Computed values

InGa2P2As in No. 44 by HSE03 => theoretical minimum direct band gap 1.435 eV
BaCsI3 in No. 62, -2.25% uniaxial strain along [001], other dimensions held by HSE06@PBE => theoretical minimum direct band gap 4.673 eV